Simulation summary

- loss of one H atom from adsorbed CH₂CHN to the Al/Ni-terminated NiAl(110) surface, leaving CHCHN* and H*: harmonic transition-state theory on RPBE//rev-vdW-DF2 base-10 logarithm of the forward reaction rate constant in s⁻¹ at 200 °C 5.3, base-10 logarithm of the forward reaction rate constant in s⁻¹ at 300 °C 6.7, base-10 logarithm of the forward reaction rate constant in s⁻¹ at 400 °C 7.6, log10 of the reverse reaction rate per site in s⁻¹ at unit coverages and 300 °C 8.3
- pristine Mo(110), tricarbonyl(trimethylenemethane)ruthenium adsorbed on a full inhibitor layer of trimethoxy(propyl)silane (bound by Si(nPr)(OMe)3 → SiC5H13O2* + CH2O* + ½ H2; 2.0 per nm²), less one molecule per cell,, 1.54 nm² surface unit cell, gas-phase pressure of 10 Pa: transition-state theory on optB88-vdW//r2SCAN+rVV10 (remark: not checked against measurements; the adsorbed molecule has taken so much charge that it has all but reacted; with estimated vibrations) log10 θeq of the intact molecule at 250 °C, neglecting reactions 0.0